[PBEsol] PtSe (P42/m, No. 84), V_Pt^{0} defect (site 1 of 3), in the platinum-rich limit, using a cell of 32 atoms: formation energy = 1.56 eV